With PBEsol, we obtain for orthorhombic K$_{8}$Au$_{4}$P$_{2}$BiSb (Imm2) an energy of mixing from K4Au2PBi and K4Au2PSb in the Amm2 structure of 0.144 meV/atom.